With r²SCAN+rVV10, we obtain for CuGa$_{2}$AsSe$_{2}$ (#119) an E$_{f}$ of -0.51 eV/atom.

Calculations on La$_{2}$SnTe (#15) with HSE06 yield an E$_{f}$ of -1.41 eV/atom.